First-principles data

We ran LAK on r2SCAN geometries on an O atom (bonded to 1 In, 1 Ga and 1 Zn at 1.85 to 2.08 Å) in low-density a-InGaZnO4 model with ρ = 4.75 g·cm⁻³ (defect-free, quenched sample 4) (remark: such values missed their lab check; a learned potential made the glass) and found that its C_Q (e²qQ/h) of ¹⁷O is 4.89 MHz.

We ran r2SCAN ΔSCF on r2SCAN+rVV10 geometries on a C atom (in C4H12NO3Si; bonded to 3 H and N; one of 2 alike) of the adsorbed product of the step O-SiMe2(NMe2)* + O3 → O-SiMe(NMe2)(CH2-OOOH)* (earlier: SiMe2(NMe2)2 binds at O-H and loses NMe2 as HNMe2) on (101) surface of α-cristobalite SiO2 with a single-silanol density of 4.9 nm⁻² (coverage 0.61 per nm²) (remark: not checked against measurements; the product may have lower forms) and found that its ΔBE(C 1s) relative to C bonded to 3 H and 1 N in Me2Si(NMe2)2(g) is 0.19 eV, its ΔBE_initial(C 1s) vs. C bonded to 3 H and N in SiMe2(NMe2)2(g) is 0.82 eV and its C 1s core-level shift due to final-state relaxation (reference: carbon attached to 3 H and one N in an isolated SiMe2(NMe2)2 molecule) is -0.63 eV.

We ran harmonic transition-state theory on r2SCAN+rVV10//rev-vdW-DF2 on the reaction NHN* → N2* + H* on Mo(111) (remark: the same calculation in rev-vdW-DF2 missed its lab check on barriers) and found that its base-10 logarithm of the forward reaction rate constant in s⁻¹ at 200 °C is 5.7, its base-10 logarithm of the forward reaction rate constant in s⁻¹ at 300 °C is 7.0, its base-10 logarithm of the forward reaction rate constant in s⁻¹ at 400 °C is 8.0 and its log10 of the site-normalized backward rate constant in s⁻¹ at unit coverages, 300 °C is -0.3.

We ran rev-vdW-DF2 on RuCl4* + B* → RuCl3* + BCl* on Ru(0001) (remark: this method puts whole depositions too far uphill) and found that its reaction energy for separately adsorbed reactants and products is 0.29 eV.